We ran HSE06 on Cs2NaCuH6 (I4/mmm, #139) and found that its computed smallest direct gap is 2.66 eV.